Simulation summary

| compound | symmetry | system | theory | remark | result |
|---|---|---|---|---|---|
| rs-GaN with 16.7 cation% Ca and 16.7 cation% Sn | - | zero external stress, random alloy modelled by one Ga<sub>32</sub>Ca<sub>8</sub>Sn<sub>8</sub>N<sub>48</sub> SQS | HSE06 on r2SCAN+rVV10 geometries | not checked against measurements | valence band offset relative to the wurtzite phase (anion-aligned) -0.30 eV; conduction band minimum relative to that of the wurtzite phase, anion-aligned 0.18 eV |
| amorphous multicomponent oxide with In, Ga and Zn cations in a mole ratio of 3:2:1 | - | O atom (bonded to 3 In; 3.54 Å from the defect) at interstitial H (charge -1; as H on metal; nearest metals Ga at 1.6 Å, Ga at 2.9 Å, In at 3.0 Å, Zn at 3.5 Å and Ga at 3.5 Å) | HSE06 on r2SCAN geometries | such values missed their lab check; a learned potential made the glass; usually not the lowest form at this charge | ¹⁷O C_Q 5.73 MHz |
| HfO<sub>2</sub>/SiO<sub>2</sub> on s-Si<sub>0.75</sub>Ge<sub>0.25</sub>(001) (pseudomorphic to Si) | - | O atom (bonded to 1 Si at 1.57 Å and 1 Hf at 2.10 Å with an angle of 139°; 2.6 Å from the defect's centre; 1.8 Å into the amorphous SiO2 from the SiO2/HfO2 interface nearest the channel's lower face) at interstitial H (charge -1; 2.0 Å into the amorphous SiO2 from the Si0.75Ge0.25/SiO2 interface at the channel's lower face) in a stack | r2SCAN ΔSCF on HSE06 geometries | atoms' shifts narrowly missed their lab check; one small model of the interface; the alloy is an ordered stand-in; atoms move off their sites | O 1s BE shift vs. the same atom without the defect -2.38 eV |
| polar orthorhombic (Pca21) Hf0.75Zr0.25O2 with Y on 12.5% of the cation sites and compensating vacancies on 3.12% of the O sites | - | stress-free, one quasi-random Hf21Zr7Y4O62 cell, uniform polarization reversal with the polar and spacer layers swapping roles | r2SCAN+rVV10 | - | average anion displacement during polarization switching, measured against the cations 0.462 Å; anion effective charge Z<sub>eff</sub> averaged over its displacement -1.97 e |
| fluorinated (001)-oriented m-HfO<sub>2</sub> slab with 7.6 bridge-bonded F atoms per nm² | - | Zn atom (bonded to 2 C, and to O of the surface) of intact adsorbed ZnEt2, θ = 0.95 nm⁻² | r2SCAN ΔSCF on r2SCAN+rVV10 geometries | its lab check passed, but had no case like this; one of several forms of this termination; the surface is metastable, as it has a lower form; its calibration, in a metal, may not carry over | Zn 2p3/2 binding energy (referenced to the vacuum level of the adsorbate-free surface, calibrated to one measured line) 1027.29 eV |
| α-cristobalite SiO<sub>2</sub>(101) slab bearing 4.9 single silanols (≡Si-OH) per square nanometer of surface | - | loss peak (mostly the O-H stretch of hydrogen-bonded OH bonded to Si) in the infrared difference spectrum (after less before, reacting groups only, field normal to the surface, 20 cm-1 line width) of the step O-Ru(EtCp)* + N2H4 → O-Ru(NHNH2)* + EtCpH (earlier: Ru(EtCp)(dmpd) binds at O-H and loses dmpd as Hdmpd; dmpd = 2,4-dimethylpentadienyl), lateral cell size 1.6 nm² | r2SCAN+rVV10 | such values missed their lab check in r2SCAN+rVV10; the product may have lower forms | harmonic frequency ω 3523 cm^-1 |
| BAs | No. 216 | isotropic in-plane tensile strain, (100) orientation, out-of-plane lattice spacing optimized | DFT-r2SCAN | on a k-mesh that may miss the band edges | theoretical band-gap energy under 0% equibiaxial strain 1.37 eV; theoretical band-gap energy under 0.8% equibiaxial strain 1.20 eV; theoretical band-gap energy under 2% equibiaxial strain 0.95 eV; theoretical band-gap energy under 4% equibiaxial strain 0.57 eV; theoretical band-gap energy under 6% equibiaxial strain 0.22 eV; theoretical band-gap energy under 8% equibiaxial strain 0.00 eV |
| indium zinc oxide (amorphous, 5 In per 1 Zn) | - | In atom (bonded to 6 O at 2.06 to 2.45 Å), pristine structure from quench run 5 | LAK on r2SCAN geometries | such values missed their lab check, which had only other elements; a learned potential made the glass | ¹¹⁵In NQCC (C_Q) 313 MHz |
| bare RuO2(110) | - | ordered monolayer of the carboxylic acid C9H18O2 (R-COOH → RCOO* + H*, R = octyl, H* on a surface anion), 3.4 molecules per nm², 2 per cell | BEEF-vdW on rev-vdW-DF2 geometries | not checked against measurements; r2SCAN+rVV10's magnetism here may be an artefact | bare-surface work function Φ<sub>0</sub> 5.79 eV |
| the aqueous cleavage of the Si-C bond of Si(CH3)(OH)2-CH3 (a cluster model of a low-k organosilicate) by water | - | 3 further explicit waters, in pure water, dissociative path | r2SCAN-D4/SMD//B3LYP-D4 | this method missed its lab check; no saddle was found, so a constrained structure stands in for it | ΔG<sub>TS2</sub> relative to the free reactants (Si-O bond forming, T = 25 °C) 104.5 kJ mol⁻¹ |
| dissociation of [Au(C<sub>3</sub>H<sub>4</sub>N<sub>2</sub>)(H<sub>2</sub>O)<sub>3</sub>]³⁺ into [Au(C<sub>3</sub>H<sub>4</sub>N<sub>2</sub>)(OH)(H<sub>2</sub>O)<sub>2</sub>]²⁺ and H⁺ in water | - | ligand, in any protonation state: imidazole | LC-ωPBE-D3(BJ)/SMD//B3LYP-D4 with no outer waters and a literature proton hydration energy | the same calculation in ωB97M-V/SMD missed its lab check; the method's mean absolute error on like measurements is 4.1 log units | pK_a at 25 °C -14.0 |
| product complex of the gas-phase abstraction Sc(N(CH3)2)3 + O → Sc(CH3NCH2)(N(CH3)2)2 + OH | - | 2S+1 = 3 | r2SCAN-D4//ωB97X-D3(BJ) | not checked against measurements | H<sub>rel</sub> (298 K, separated reactants as zero) -428.5 kJ mol⁻¹ |
| single Al atom adsorbed on Mo(110) at a biaxial strain of −1.5% | - | - | transition-state theory on r2SCAN+rVV10 | not checked against measurements | hopping rate per path in the easiest direction at 25 °C 19000 s⁻¹; hopping rate per path in the easiest direction at 100 °C 920000 s⁻¹; hopping rate per path in the easiest direction at 250 °C 7.6e+07 s⁻¹; hopping rate per path in the easiest direction at 400 °C 8.7e+08 s⁻¹ |
| m-ZrO<sub>2</sub> | - | La–H defect pair (La<sub>Zr</sub>–H<sub>i</sub>), charge -1, spin 1/2, about C1 symmetry, nucleus: O with 3 Zr at 2.13 to 2.21 Å and 1 La at 2.43 Å, 2.2 Å from the atom with the most spin | DD-PBE0 on HSE06 geometries | this charge is never the stable one | ¹⁷O A<sub>iso</sub> -1.47 MHz; anisotropic ¹⁷O hyperfine coupling constant b (A∥ = a + 2b) -3.73 MHz; quadrupolar coupling constant χ of oxygen-17 0.98 MHz; Voronoi spin population of the atom 0.048 electrons |
| loss of a C atom from CCCHCHCC* to the Ir(100) surface, leaving CCHCHCC* + C* | - | - | optB88-vdW//rev-vdW-DF2 | not checked against measurements | ΔE<sub>rxn</sub> (species adsorbed separately) 0.00 eV |
| the reaction Ru(CO)5(g) + 2 Al(C2H5)3(g) → RuAl2(s) + 6 C2H4(g) + 5 CO(g) + 3 H2(g) | - | - | rev-vdW-DF2 | this method missed its lab check, putting depositions too far uphill | electronic reaction energy ΔE<sub>r</sub> 6.68 eV; free energy change of the reaction at 200 °C, 1 bar of each gas -1.25 eV; free energy change of the reaction at 300 °C, 1 bar of each gas -2.68 eV; free energy change of the reaction at 400 °C, 1 bar of each gas -4.08 eV |